We ran HSE06 hybrid DFT on MgCoSn [P4/nmm] (remark: doubtful; without LO-TO splitting) and found that its maximum zone-center phonon frequency (no LO-TO splitting) is 241 1/cm. When LaAu4Al3 [P4/mmm] is calculated with HSE06 hybrid DFT (remark: without LO-TO splitting), the maximum zone-center phonon frequency (no LO-TO splitting) is 336 1/cm.